* monoclinic HfO2, Cu_{i}-N_{O} complex: r²SCAN (remark: the host may rearrange around N_O–Cu_i(-2)) binding energy of the complex (energy released on pairing) for (N_{O}–Cu_{i})[2−] formed from N_{O}[−] + Cu_{i}[−] 0.15 eV